Computed values

Crystal & Symmetry & Functional & Remark & Result \\
\hline
Ti8CrSb2 & Immm & r2SCAN meta-GGA & - & maximum ρλ over the transport axes 38.4 ×10⁻¹⁶ Ω m² \\
Sr2Pt7Al12 & P-6 & r2SCAN meta-GGA & - & N(EF) 0.34 per eV per atom \\
TaGa2 & Cmcm & r2SCAN meta-GGA & - & dNN(Ga–Ga) 2.63 Å; dNN(Ta–Ga) 2.68 Å \\
RhAsS & Pmn21 & r2SCAN shifted to the HSE06 gap & - & calculated absorption onset relative to the band gap 1.00 eV; lowest photon energy with direct absorption coefficient α_dir ≥ 10 μm⁻¹ 2.15 eV; direct optical absorption coefficient α at λ = 589 nm 7.9 per μm; ideal solar cell efficiency for a 0.5 μm thick absorber with direct absorption only 8.9 % \\
RbNa2Fe3(P2O7)2Cl & C2/c & r2SCAN+U & - & O 2p PDOS per atom integrated over occupied states 5.1; occupied O 2p band centre relative to the VBM -4.48 eV; Cl 3p PDOS per atom integrated over occupied states 5.7; occupied Cl 3p band centre relative to the VBM -3.16 eV \\
Ca8Rh2Ge & Cm & r2SCAN meta-GGA & - & maximum ρλ over the transport axes 47.8 ×10⁻¹⁶ Ω m² \\
Cu3Zn2Al8 & Cmmm & r2SCAN meta-GGA & - & electric field gradient Vzz at Zn 1.45 ×10²¹ V/m²; quadrupole asymmetry parameter for zinc 0.18; absolute value of the nuclear quadrupole coupling constant of zinc 4.27 MHz; highest Zn NQR frequency 1.27 MHz \\
RbKPdCl4 & Pmmm & r2SCAN+rVV10 & - & mean atomic volume 29.7 Å^3/atom \\
iridium & - & r2SCAN meta-GGA & - & N(EF) 0.87 per eV per atom \\
TmPt2Si & Pnma & r2SCAN meta-GGA & - & λ at the reflectance dip 720 nm; dip reflectance 45 % \\
Ti2Ir5Ge & Pbam & r2SCAN meta-GGA & - & Fermi-level DOS including spin-orbit effects 0.38 per eV per atom \\
Au12Ge & Im-3 & r2SCAN meta-GGA & metallic, and in good metals electrons carry most of the heat & B/G 8.61; longitudinal speed of sound 3.03 km s⁻¹; S-wave velocity VS 0.96 km s⁻¹; mean sound velocity vm 1.10 km s⁻¹; θD 125 K; minimum lattice thermal conductivity 0.40 W m⁻¹ K⁻¹ \\